- C6H9BrN2S2 (C2/c, monoclinic): DD-RSH-CAM theoretical smallest direct gap 5.266 eV
- C2N2O6S2 (C2/c), at 6 GPa: HSE06+D3(BJ) theoretical smallest direct gap 5.286 eV